DFT results

ωB97X-D3(BJ) run on the product complex of the gas-phase ligand exchange Mo((CH3)3CN)2(N(CH3)2)2 + BH3 → MoH((CH3)3CN)2(N(CH3)2) + BH2N(CH3)2, singlet finished: B-N distance (bond that the reaction forms) = 1.58 Å, B-N Mayer bond order (bond that the reaction forms) = 0.75